{"compound": "orthorhombic ZnAlGaSe4", "space_group": "No. 74", "method": "r2SCAN", "formation energy [eV/atom]": -0.79}
{"compound": "tetragonal Rh4NiZnIn2", "space_group": "No. 123", "method": "TM", "remark": "doubtful: it includes the strain energy of another functional's geometry", "formation energy [eV/atom]": -0.33}